Simulation summary

- isolated Ge⁰–Cd⁰ atom pair, lowest-lying state found, measured from the free-atom dissociation limit: scalar-relativistic Hartree-Fock (remark: not checked against measurements) E_int at R = 0.3 Å 9463.8 eV, E_int at R = 0.4 Å 4456.5 eV, E_int at R = 0.45 Å 3188.3 eV, E_int at R = 0.5 Å 2265.3 eV, E_int at R = 0.6 Å 1224.7 eV, E_int at R = 0.7 Å 722.5 eV
- clean monoclinic HfO2(-111) slab, F atom (bonded to 2 Hf of the surface) of reacted F2 (split into 2 × F (on Hf)), at a coverage of 0.76/nm²: r2SCAN on r2SCAN+rVV10 geometries (remark: other products may be lower) ground-state partial charge on F from Bader analysis -0.75 e, net Bader charge of the core-ionized fluorine atom, core-hole charge included 0.00 e, screening electrons gained by the adsorbate with the core hole (Bader count, which overstates charge transfer) 0.24
- Cl-terminated Ge(110), reaction SiCl2(g) + Cl* → SiCl3* (insertion in a surface bond) at a surface Ge atom, 1.36 nm² supercell: ωB97M-V//r2SCAN+rVV10 (remark: not checked against measurements; includes the strain of a crowded layer) activation barrier from the adsorbed state 0.72 eV, ΔE‡ measured from the infinitely separated reactants 0.31 eV, energy barrier of the reverse step 1.86 eV, energetic span δE, max(Ej − Ei) with state j after state i 0.72 eV
- a-InGaZnO4 (low density, 4.75 g/cc), O atom (bonded to 2 Ga and 1 Zn; 2.92 Å from the defect) at an O vacancy (charge +2; the missing O was bonded to 2 In and 1 Ga; nearest metals In at 2.1 Å, In at 2.3 Å, Ga at 2.7 Å, Ga at 3.3 Å and Ga at 3.9 Å): DFT (r2SCAN) (remark: not checked against measurements; a learned potential made the glass; without the cell's charged background, about 0.2 eV higher per unit of positive charge; with the core hole its sign may differ) O 1s binding energy shift in the initial-state approximation, relative to the O mean in the pristine film -0.15 eV, initial-state O 1s core-level shift (CLS) from the same atom's binding energy in the pristine structure -0.01 eV
- amorphous Al2O3 with 7.2 OH per 100 Å² of surface, reaction [C2H5O]* + MoO2Cl2 → Cl* + [C2H5O]MoO2Cl at a full inhibitor layer of ethanol (bound by EtOH + OH* → C2H5O* + H2O; 5.4 per nm²), at a gas pressure of 10 Pa, in a 1.11 nm² simulation cell: transition-state theory on HSE06-D3(BJ)//r2SCAN+rVV10 (remark: not checked against measurements; an unconfirmed saddle; one patch of a glass that a learned potential made; the separated products may be too high; the slab has a lower form; with estimated vibrations) lg(r_net / s⁻¹) per site, competing pathways excluded, T = 250 °C 4.1, lg(r_net / s⁻¹) per site, competing pathways excluded, T = 400 °C 3.3, lg(r_net / s⁻¹) per site, competing pathways excluded, T = 550 °C 2.5
- polar orthorhombic (Pca21) ZrO2 with La on 6.25% of the cation sites, Ge on 3.12% of the cation sites and compensating vacancies on 1.56% of the O sites, stress-free, one quasi-random Zr29La2GeO63 cell: r2SCAN+rVV10 (remark: not checked against measurements; uncertain, as one strain is very soft) Hill-averaged bulk modulus 202 GPa, GH 85 GPa
- CH3CHOH adsorbed on the Mo(110) surface: rev-vdW-DF2 minimum bond length from adsorbed-species carbon to surface molybdenum 2.27 Å, minimum bond length from adsorbed-species hydrogen to surface molybdenum 2.08 Å, minimum bond length from adsorbed-species oxygen to surface molybdenum 2.24 Å, r_max(C–H), adsorbate-internal bonds 1.15 Å, carbon–carbon bond length in the adsorbate 1.53 Å, intra-adsorbate C–O bond length 1.51 Å
- isolated Pt⁰–Hg⁰ atom pair, lowest-lying electronic state obtained: scalar-relativistic r2SCAN HOMO level at 1.6 Å separation -5.17 eV, HOMO level at 1.8 Å separation -5.04 eV, HOMO level at 2 Å separation -4.83 eV, HOMO level at 2.2 Å separation -4.62 eV, HOMO level at 2.4 Å separation -4.62 eV
- protolytic ligand substitution of NbF5(g) with HN(CH3)2(g) that produces Nb(N(CH3)2)F4(g) and releases HF(g): ωB97M-V//ωB97X-D3(BJ) (remark: this method missed its lab check on transition metals' reaction enthalpies) enthalpy of reaction at 298 K 42.7 kJ mol⁻¹, Gibbs free energy change for the reaction at 100 °C and 1 bar 46.1 kJ mol⁻¹, Gibbs free energy change for the reaction at 200 °C and 1 bar 47.3 kJ mol⁻¹, Gibbs free energy change for the reaction at 300 °C and 1 bar 48.4 kJ mol⁻¹, Gibbs free energy change for the reaction at 400 °C and 1 bar 49.4 kJ mol⁻¹
- gas-phase dissociative electron attachment e⁻ + SiF3(OEt) → SiF3 + OEt⁻: ωB97M-V//ωB97X-D3(BJ) (remark: not checked against measurements) Eth (thermochemical, 0 K) 3.84 eV
- ordered Ge0.25Si0.75 (#115), substitutional lanthanum on the silicon site, ordered alloy, 2g site coordinated by 2 Si and 2 Ge (mean distance 2.38 Å), growth conditions minimizing the formation energy, μ_La = -2.26 eV and μ_Si = 0 eV referenced to the elemental phases: r2SCAN with HSE06 band edges (remark: not converged with the cell's size; the defect may not keep this charge in a larger cell; not checked against measurements) defect formation energy of the +2 charge state for EF at the valence band edge 4.57 eV, defect formation energy of the -2 charge state for EF at the valence band edge 6.65 eV
- the aqueous cleavage of the Si-H bond of Si(OSiH3)3-H (a cluster model of silicon's native oxide) by F⁻, 3 further explicit waters, etchant at 1 mol/L, associative path: r2SCAN-D4/SMD//B3LYP-D4 (remark: this method missed its lab check; the change with temperature is unreliable) log10 of the pseudo-first-order Eyring rate constant per bond in s⁻¹ at 80 °C and 1 mol/L etchant 1.7
- amorphous TiO2 with 4.1 OH per 100 Å² of surface, reaction O-H* + Ru(EtCp)2 → O-Ru(EtCp)* + EtCpH (Ru(EtCp)2 = bis(ethylcyclopentadienyl)ruthenium) at a full inhibitor layer of ethanol (bound by EtOH + OH* → C2H5O* + H2O; 4.1 per nm²), less one molecule per cell,, at a gas pressure of 10 Pa, in a 1.46 nm² simulation cell: transition-state theory on r2SCAN+rVV10 (remark: not checked against measurements; one patch of a glass that a learned potential made; the separated products may be too high; with estimated vibrations) Arrhenius activation energy for product desorption into the gas phase at 250 °C 1.38 eV, lg(A/s⁻¹), desorption of the gaseous product, T = 250 °C 18.3, 250 °C desorption rate constant of the gaseous product, as log10(k/s⁻¹) 5.0
- the asymmetric 48.2° grain boundary (5 -7 1)/(-1 -1 1) (Σ15) in L12 Al3Li: DFT (r2SCAN) ΔV/A 0.36 Å, shortest lithium-lithium distance 2.88 Å, minimum Li–Al separation 2.61 Å, shortest aluminum-aluminum distance 2.60 Å
- clean Pt(111) surface, reaction Hf(NMe2)4 → Hf(NMe2)3* + NMe2* (Hf(NMe2)4 = tetrakis(dimethylamido)hafnium) at a full inhibitor layer of butanethiol (bound by BuSH → C4H9S* + ½ H2; 5.4 per nm²), surface cell area 1.67 nm²: optB88-vdW//r2SCAN+rVV10 (remark: not checked against measurements; a surface atom is drawn up, over an unknown barrier; from a constrained structure, not a true saddle) transition-state level, with the zero of energy at the separated reactants 2.62 eV, Ea from the adsorbed state 3.44 eV, shift of the transition-state energy by the inhibitor, inhibited less uninhibited surface, each at its best site 5.29 eV
- clean (0001) surface of ruthenium in comparison with amorphous HfO2 bearing 6.7 OH per square nanometer, initial uptake of (cyclopentadienyl)tris(dimethylamido)hafnium after the inhibitor trimethoxy(propyl)silane (100 Pa; a full layer wherever it stays), gas-phase precursor at a pressure of 10 Pa: transition-state theory on optB88-vdW//r2SCAN+rVV10 (no better than guessing on published processes) (remark: r2SCAN+rVV10 missed its lab check on sticking probabilities; first steps on ideal surfaces, not a film's selectivity; one patch of a glass that a learned potential made; this approach missed its lab check on selectivity; uptake on Ru(0001) may be too high) orders of magnitude by which uptake on Ru(0001) is faster than on HfO2 at 150 °C 17.8
- the reaction cyclo[CH(SiH)CHCHCHCH]* → (Cp)* + SiH* on Ni/Si-terminated NiSi(111): RPBE//rev-vdW-DF2 (remark: not checked against measurements) energy change of the surface reaction, each species adsorbed on its own -1.04 eV
- a-InZnO (In:Zn = 1:3), O atom (bonded to 3 In and 1 Zn; 2.54 Å from the defect) at interstitial H (charge -1; as H on metal; nearest metals Zn at 1.6 Å, Zn at 1.7 Å, In at 2.7 Å, Zn at 2.7 Å and In at 2.8 Å): LAK on r2SCAN geometries (remark: such values missed their lab check; a learned potential made the glass; usually not the lowest form at this charge) electric quadrupole coupling constant C_Q of the O-17 nucleus -1.54 MHz
- reaction Ni(dmap)* + H* → Ni* + Hdmap* on Si-terminated NiSi2(111), Hdmap: 1-dimethylamino-2-propanol, dmap: 1-dimethylamino-2-propoxide: harmonic transition-state theory on RPBE//rev-vdW-DF2 (remark: the saddle is only one stage's, and another may be higher; DFT didn't follow the whole path) log10(kf/s⁻¹) at 200 °C, per site at unit coverages -2.4, log10(kf/s⁻¹) at 300 °C, per site at unit coverages 0.7, log10(kf/s⁻¹) at 400 °C, per site at unit coverages 2.8, log10(k_rev/s⁻¹) at 300 °C, per site at unit coverages 9.8
- the reaction Ti(N(CH3)2)3Cp(g) + 2 Al(CH3)2Cl(g) + 15/2 H2(g) → TiAl(s) + Al(CH3)Cl2(g) + 3 HCN(g) + 11 CH4(g): CCSD(T) with measured sublimation enthalpies and rev-vdW-DF2's formation energy of the solid 298 K reaction enthalpy -2.92 eV
- crystalline InGaZnO4 (R3m) at a substitutional H doping level of 1.4×10²¹/cm³ (O-site fraction 2.78%), crystal with Ga and Zn in separate layers, periodic array of neutral dopants, site beside 1 Ga and 3 Zn, at the undoped r2SCAN lattice, site symmetry m, no spin-orbit coupling: DFT (r2SCAN) (remark: not checked against measurements) M_rms·V_cell for dopant scattering of electrons (q = 0.73 Å⁻¹, states 1.51 eV from Ec) 120 eV Å³
- N vacancy close to the GaN(1-100)/SiO2 interface, 6.2 Å deep in GaN, measured from interface 2, 4-fold coordinated by Ga: hybrid DFT (HSE06) (remark: one site in one model; this method missed its lab check) configuration coordinate displacement ΔQ for the +3/+1 transition 7.9 amu^½ Å
- β-Si3N4(0001) with 6.0 NH2 and 6.0 NH per nm², band of the scissor of NH2 bonded to two Si (one mode per cell) at the reacting site before the step N-MoF5* + NH3 → N-MoF4(NH2)* + HF (earlier: MoF6 binds at N-H and loses F as HF; one surface proton had also moved), 1.5 nm² cell: r2SCAN+rVV10 (remark: such values missed their lab check in r2SCAN+rVV10) ω_harm 1585 1/cm, harmonic frequency with H replaced by D 1152 1/cm
- a-GaZnO (Ga:Zn = 5:1), O atom (bonded to 2 Ga and 1 Zn; 2.79 Å from the defect) at interstitial H (charge +1; as a hydroxyl; nearest metals Ga at 2.5 Å, Zn at 2.6 Å, Ga at 2.8 Å, Ga at 3.4 Å and Zn at 3.5 Å): HSE06 on r2SCAN geometries (remark: such values missed their lab check; a learned potential made the glass; includes a lasting rearrangement of the glass) electric quadrupole coupling constant C_Q of the O-17 nucleus 6.14 MHz